Ti2Co2Ag (space group P4/mbm) by r²SCAN => bare intraband plasma frequency ħω_p 2.69 eV, smallest eigenvalue of the unscreened plasma frequency tensor 2.55 eV, first (lowest) plasmon energy 12.09 eV, solar energy absorption of an opaque layer 42 %, daylight transmission at 10 nm thickness 18 %, spectral width of the hyperbolic regime 0.00 eV
WAs2 (space group Cmc2_1) by r²SCAN => bare intraband plasma frequency ħω_p 2.11 eV, smallest eigenvalue of the unscreened plasma frequency tensor 1.73 eV, first (lowest) plasmon energy 21.88 eV, interband absorption onset energy 0.31 eV, solar energy absorption of an opaque layer 51 %, daylight transmission at 10 nm thickness 25 %
ZrCu2As2 (space group P-3m1) by r²SCAN => bare intraband plasma frequency ħω_p 2.67 eV, smallest eigenvalue of the unscreened plasma frequency tensor 2.42 eV, first (lowest) plasmon energy 17.76 eV, solar energy absorption of an opaque layer 51 %, daylight transmission at 10 nm thickness 25 %, spectral width of the hyperbolic regime 0.00 eV
AgIn2Sn (space group P4/mmm) by r²SCAN => bare intraband plasma frequency ħω_p 8.53 eV, smallest eigenvalue of the unscreened plasma frequency tensor 7.82 eV, first (lowest) plasmon energy 11.81 eV, LSPR quality factor −ε′/ε″ (λ = 633 nm) 2.3, solar energy absorption of an opaque layer 12 %, daylight transmission at 10 nm thickness 15 %